Calculations on Zr in place of one Rh atom in the top plane of the Rh(100) surface with r2SCAN+rVV10 on rescaled rev-vdW-DF2 geometries (remark: the same calculation in rev-vdW-DF2 missed its lab check on pure metals) yield a Zr_Rh defect formation energy with chemical potentials from solid Zr and solid Rh of -2.79 eV and an E_segr from a like site at 3.7 Å depth to this site (negative if exothermic) of -0.69 eV.
Calculations on cleavage of SiH₃N(CH₃)₂* into SiH₂N(CH₃)₂* + H* on a NiSi₂(111) slab terminated by Si and pre-covered by 5.2 CH₂CHCH₂ per nm² (1.15 nm² of surface per periodic cell) with RPBE//rev-vdW-DF2 (remark: the layer has a lower arrangement that the search missed; the surface itself rearranges; the search may have missed a lower arrangement of the layer; the barrier may be too low, as DFT didn't follow the whole path) yield a transition-state level on the energy profile, with the gas-phase reactant as zero of 2.71 eV.
With r2SCAN+rVV10//rev-vdW-DF2, we obtain for COOH adsorbed on Ir(111) precovered with 2.9 PF3 per nm² (1.03 nm² cell) (remark: the same calculation in rev-vdW-DF2 missed its lab check on clean surfaces) a formation energy referenced to gas-phase H₂O, CH₄ and H₂ of 1.01 eV and an adsorption energy difference from the bare surface (positive if weaker) of -0.04 eV.
With LAK on r2SCAN geometries, we obtain for Cl-doped MgZnO₂ (Pmc2₁), 3.12% Cl_O, 1.3×10²¹ cm⁻³ (ordered alloy, periodic array of neutral dopants, site beside 2 Mg and 2 Zn, at the undoped r2SCAN lattice, site symmetry m, no spin-orbit coupling) (remark: the same calculation in HSE06 missed its lab check; another form is close in energy, and other methods may prefer it) an optical band gap widening of the undoped host with the same number of electrons in the rigid-band model of 1.094 eV, a rigid-band electron optical effective mass of the undoped host at equal carrier density of 0.505 mₑ and an unscreened plasma energy of the undoped host in the rigid-band approximation at the same electron concentration of 1.90 eV.